Compound & Method & Remark & Result \\
\hline
single iron adatom at an A-type step, with its square microfacet, on Ag(111) & transition-state theory on PBEsol with r2SCAN+rVV10's prefactor & the same calculation in r2SCAN+rVV10 missed its lab check on barriers; only a scale, as the barrier is under 3 kT & rate constant k(100 °C) per path for terrace hops 1.5e+11 s⁻¹; rate constant k(250 °C) per path for terrace hops 3.2e+11 s⁻¹; rate constant k(400 °C) per path for terrace hops 4.9e+11 s⁻¹ \\
isolated Au adatom at the B-type step (triangular microfacet) on Mg(0001) & transition-state theory on r2SCAN+rVV10 & this method missed its lab check on barriers; the adatom is metastable, as it's lower once it enters or rearranges the surface; only a scale, as the barrier is under 3 kT & rate constant k(25 °C) per path for terrace hops 2.3e+11 s⁻¹; rate constant k(100 °C) per path for terrace hops 3.3e+11 s⁻¹; rate constant k(250 °C) per path for terrace hops 5.1e+11 s⁻¹; rate constant k(400 °C) per path for terrace hops 6.4e+11 s⁻¹ \\
a single W adatom at a B step (with a triangular microfacet) of Re(0001) & transition-state theory on r2SCAN+rVV10 & this method missed its lab check on barriers & rate constant k(25 °C) per path for terrace hops 950000 s⁻¹; rate constant k(100 °C) per path for terrace hops 1.8e+07 s⁻¹; rate constant k(250 °C) per path for terrace hops 5.1e+08 s⁻¹; rate constant k(400 °C) per path for terrace hops 3.3e+09 s⁻¹ \\
single cobalt adatom at an A-type step, with its square microfacet, on Ru(0001) & transition-state theory on r2SCAN+rVV10 with PBEsol's prefactor & this method missed its lab check on barriers; the slab's magnetism may be an artefact & rate constant k(25 °C) per path for terrace hops 2.6e+09 s⁻¹; rate constant k(100 °C) per path for terrace hops 1.1e+10 s⁻¹; rate constant k(250 °C) per path for terrace hops 5.7e+10 s⁻¹; rate constant k(400 °C) per path for terrace hops 1.4e+11 s⁻¹ \\
single Ta adatom at a close-packed step of fcc Co(100) & transition-state theory on r2SCAN+rVV10 with RPBE's prefactor & this method missed its lab check on barriers; the adatom is metastable, as it's lower once it enters or rearranges the surface & rate constant k(25 °C) per path for terrace hops 460 s⁻¹; rate constant k(100 °C) per path for terrace hops 38000 s⁻¹; rate constant k(250 °C) per path for terrace hops 5.8e+06 s⁻¹; rate constant k(400 °C) per path for terrace hops 9.5e+07 s⁻¹ \\
a single Mg adatom at a close-packed step of Ta(110) & transition-state theory on PBEsol & the same calculation in r2SCAN+rVV10 missed its lab check on barriers & rate constant k(25 °C) per path for terrace hops 1.4e+10 s⁻¹; rate constant k(100 °C) per path for terrace hops 3.6e+10 s⁻¹ \\
single Co adatom at a close-packed step on the Pd(100) surface & transition-state theory on RPBE with PBEsol's prefactor & the same calculation in r2SCAN+rVV10 missed its lab check on barriers; the slab's magnetism may be an artefact & rate constant k(25 °C) per path for terrace hops 0.0016 s⁻¹; rate constant k(100 °C) per path for terrace hops 2.0 s⁻¹; rate constant k(250 °C) per path for terrace hops 6700 s⁻¹; rate constant k(400 °C) per path for terrace hops 610000 s⁻¹ \\
single niobium adatom at an A-type step, with its square microfacet, on Ir(111) & transition-state theory on r2SCAN+rVV10 & this method missed its lab check on barriers & rate constant k(25 °C) per path for terrace hops 7500 s⁻¹; rate constant k(100 °C) per path for terrace hops 410000 s⁻¹; rate constant k(250 °C) per path for terrace hops 3.9e+07 s⁻¹; rate constant k(400 °C) per path for terrace hops 4.8e+08 s⁻¹ \\
single platinum adatom at an A-type step, with its square microfacet, on Cu(111) & transition-state theory on r2SCAN+rVV10 & this method missed its lab check on barriers; the adatom is metastable, as it's lower once it enters or rearranges the surface; only a scale, as the barrier is under 3 kT & rate constant k(25 °C) per path for terrace hops 7.1e+10 s⁻¹; rate constant k(100 °C) per path for terrace hops 1.3e+11 s⁻¹; rate constant k(250 °C) per path for terrace hops 2.5e+11 s⁻¹; rate constant k(400 °C) per path for terrace hops 3.7e+11 s⁻¹ \\
single Fe adatom at a close-packed step on the V(110) surface & transition-state theory on RPBE with PBEsol's prefactor & the same calculation in r2SCAN+rVV10 missed its lab check on barriers; the adatom is metastable, as it's lower once it enters or rearranges the surface; the program warned about an electronic state; functionals disagree on its spin & rate constant k(25 °C) per path for terrace hops 4.6e+08 s⁻¹; rate constant k(100 °C) per path for terrace hops 2.7e+09 s⁻¹; rate constant k(250 °C) per path for terrace hops 2.1e+10 s⁻¹; rate constant k(400 °C) per path for terrace hops 6.6e+10 s⁻¹ \\
isolated Zr adatom at the B-type step (triangular microfacet) on Al(111) & transition-state theory on r2SCAN+rVV10 & this method missed its lab check on barriers; the adatom is metastable, as it's lower once it enters or rearranges the surface; the prefactor is assumed, and may be tenfold off & rate constant k(25 °C) per path for terrace hops 1.7e+08 s⁻¹; rate constant k(100 °C) per path for terrace hops 1.1e+09 s⁻¹; rate constant k(250 °C) per path for terrace hops 9.6e+09 s⁻¹; rate constant k(400 °C) per path for terrace hops 3.2e+10 s⁻¹ \\